crystal; space group; theory; theoretical smallest direct gap [eV]
HfZr2SiO8; #25; RPBE; 1.561